Calculated properties

When tetragonal P42/nmc ZrO2 in which N replaces 3.12% and F replaces 3.12% of the anions (Zr32O60N2F2 supercell, cell shape and volume relaxed to zero stress) is calculated with LDA (remark: the same calculation in r2SCAN+rVV10 missed its lab check), the relative energy with respect to the ferroelectric Pca2_1 phase is 17.2 meV per formula unit.
We ran BEEF-vdW on rescaled rev-vdW-DF2 geometries on Sc in place of one Al atom 5.8 Å below the Al-terminated RuAl(100) surface (remark: the same calculation in rev-vdW-DF2 missed its lab check on pure metals) and found that its substitution energy of Sc for Al relative to bulk Sc and bulk Al is 0.25 eV.
We ran ωB97M(2) with measured sublimation enthalpies on the reaction Ru(CH2CHCHCH2)(PhEt)(g) + 4 HCHO(g) → Ru(s) + 6 C2H2(g) + 4 CO(g) + 6 H2(g) (PhEt: ethylbenzene) (remark: the same calculation in ωB97M-V missed its lab check) and found that its enthalpy change of the reaction at 298 K is 12.97 eV.
We ran rev-vdW-DF2 on r2SCAN+rVV10 geometries on the reaction Si-O + H2 → Si-H + H-O of one molecule with one Si-O bond in amorphous Si40O70 cell representing SiOₓ at x = 1.75 (attack on Si bonded to 2 O and 2 Si, at one 1.65 Å bond chosen for a low-energy TS, the leaving O linking 2 Si at 146°) (remark: the same calculation in r2SCAN+rVV10 missed its lab check on reaction energies; the glass is a bond-switching model) and found that its ΔE_rxn (vs. free molecule + empty glass, negative = favourable) is 1.33 eV.
We ran LAK on r2SCAN geometries on an In atom (bonded to 5 O; to 6 O without the defect; 2.33 Å from the defect) at an O vacancy (charge 0; the missing O was bonded to 1 In, 2 Ga and 1 Zn; nearest metals Ga at 1.5 Å, Zn at 1.7 Å, Ga at 2.3 Å, In at 2.3 Å and Ga at 3.5 Å) in amorphous oxide with a metal composition of In:Ga:Zn = 1:4:1 (remark: such values missed their lab check, which had only other elements; a learned potential made the glass) and found that its C_Q (e²qQ/h) of ¹¹⁵In is 126 MHz.
When the reaction B(C2H5)3(g) → B(C2H5)2* + C2H5* (dissociative adsorption; B(C2H5)2 goes to the Al adatom and C2H5 to the Al rest atom) at an adatom and the nearest rest atom (bare Al and bare Al) on 2×2 Al-adatom reconstruction of clean AlN(0001) (A_cell = 1.00 nm²) is calculated with transition-state theory on rev-vdW-DF2//r2SCAN+rVV10 (remark: r2SCAN+rVV10 missed its lab check on barriers), the log10(k_f/s⁻¹) at 1100 °C starting from the adsorbed pre-reaction complex is 11.0, the log10(k_f/s⁻¹) at 1350 °C starting from the adsorbed pre-reaction complex is 11.4 and the log10(k_f/s⁻¹) at 1600 °C starting from the adsorbed pre-reaction complex is 11.7.
We ran r2SCAN molecular dynamics on one impact of a neutral 50 eV Ar atom on O/Mo(110) (2×1), θ = 0.5 ML, threefold-hollow adsorption (incident at 30° from the normal, on a line that passes 0.18 Å from Mo at the top and 1.82 Å from O 1.1 Å above the top, slab at 0 K) (remark: one trajectory, not a mean) and found that its Ar projectile depth at deepest penetration (from the topmost host atom, positive downward) is -1.11 Å, its nearest approach of the impinging particle to any molybdenum atom is 1.36 Å, its nearest approach of the impinging particle to any oxygen atom is 1.99 Å, its peak recoil kinetic energy of any single Mo atom in the slab is 32.53 eV and its peak recoil kinetic energy of any single O atom in the slab is 1.07 eV.
When the gas-phase dissociative electron attachment e⁻ + GeCl2(NEtMe) → GeCl2 + NEtMe⁻ is calculated with CCSD(T)//ωB97X-D3(BJ) (remark: not checked against measurements), the thermochemical onset at 0 K is 0.66 eV.
We ran r2SCAN on AlSb (F-43m) with Se on 1.56% of the Sb sites (2.7×10²⁰ cm⁻³) (periodic array of neutral dopants, at the undoped r2SCAN+rVV10 lattice, no spin-orbit coupling) (remark: not checked against measurements; its carriers are neither clearly free nor bound) and found that its L-valley offset from the conduction band edge in the undoped material is 0.229 eV and its energy separation of the Γ valley from the lowest conduction band minimum in the undoped crystal is 0.626 eV.
When gaseous Al(SiH3)Cl (name: chloro(silyl)aluminium) is calculated with binary-encounter-Bethe (BEB) theory on G0W0 levels//ωB97X-D3(BJ) (remark: not checked against measurements), the total electron-impact ionization cross section at 8 eV is 0.0102 Å², the total electron-impact ionization cross section at 10 eV is 0.399 Å², the total electron-impact ionization cross section at 12 eV is 0.931 Å², the total electron-impact ionization cross section at 15 eV is 2.91 Å², the total electron-impact ionization cross section at 20 eV is 6.09 Å² and the total electron-impact ionization cross section at 30 eV is 9.79 Å².
When a free-standing (001) film of 8 cation layers cut from polar orthorhombic (Pca21) Hf0.5Zr0.5O2 (polar axis c, Hf and Zr in alternate planes, with 2 H2O taken up on each face per 26 Å² cell, faces named by its polarization as cut) is calculated with r2SCAN+rVV10 (remark: this method missed its lab check; the film left that phase as it relaxed, and what it became depends on the search; rough, as the bare film leaves this phase), the adsorption energy per H2O relative to the bare film (negative if favorable) is -1.573 eV.
When a surface Hf atom (bonded to 4 O and 2 F, and to F of the adsorbate; 1.0 Å below the adsorbate-free surface's top heavy atom) beside intact adsorbed SiF4 on fluorinated m-HfO2(001) with 7.6 bridging F/nm² (adsorption density 0.95 nm⁻²) is calculated with PBEsol ΔSCF on r2SCAN+rVV10 geometries (remark: its lab check passed, but had no case like this; one of several forms of this termination; the surface is metastable, as it has a lower form; at best metastable, as a reacted form is lower; less sure for a transition metal in a compound), the Hf 4f7/2 chemical shift referenced to the substrate's own Hf 4f7/2 line is 0.83 eV.